DFT results

| crystal | space group | system | theory | remark | mean atomic volume [A^3/atom] |
|---|---|---|---|---|---|
| monoclinic AlIn3As2P2 | Cm | 2:2 superlattice | PBEsol | - | 25 |
| trigonal GaAlSc2N4 | P3m1 | 3:3 superlattice | PET-OMAD-S (machine-learned potential) | - | 13 |
| tetragonal Hf2PbBaO6 | P4/mmm | - | SevenNet-0 (machine-learned potential) | - | 15 |
| rhombohedral RuBiO3 | R3c | - | SevenNet-0 (machine-learned potential) | doubtful: it relaxed to a cell whose proportions differ from the given one's by over 8% | 13 |
| tetragonal Sr4As2O | I4/mmm | - | MACE-MPA-0+D3(BJ) (machine-learned potential) | - | 27 |
| monoclinic AlGaIn2As2P2 | Cm | 4:4 superlattice | PBEsol | - | 24 |
| orthorhombic PtNiCo2Ge2Si2 | Pmm2 | 1:1 superlattice | PET-OMat-S (machine-learned potential) | doubtful | 13 |
| W3Mo | P2/m | - | PW91 | - | 16 |